Computed values

tetragonal CoHfPt₂ (P4/mmm, #123) by TM -> density of electronic states g(E) within roughly 0.4 eV on either side of the Fermi level 0.390 states/eV per atom, degree of spin polarisation around EF -69.81 %, maximum site-projected spin moment 0.999 Bohr magnetons
AgCu2 (Fd-3m), In substituting for Ag, 1 in 8 by LDA -> density of electronic states g(E) within roughly 0.4 eV on either side of the Fermi level 0.327 states/eV per atom
tetragonal Mg₂Y₃ (P4/mmm, #123), neutral Y_Mg center (site 1 of 2), periodic cell with 40 atoms by MS0 -> density of electronic states g(E) within roughly 0.4 eV on either side of the Fermi level 1.165 states/eV per atom
hexagonal BaNi₂Si (P6₃/mmc, #194), neutral Vac_Ni center, periodic cell with 32 atoms by LAK -> density of electronic states g(E) within roughly 0.4 eV on either side of the Fermi level 0.646 states/eV per atom